compound, case, functional, remark, average distance between the defect C atom and 3 neighboring Ge atoms [angstrom], net spin magnetic moment [μB]
Ge, "(Bi_Ge–C_Ge) defect complex, C_3v configuration in the -1 charge state, lattice constants fixed at measured values", r²SCAN, the structure may be metastable in r2SCAN; may depend on the cell's size and k-points, 2.016, 0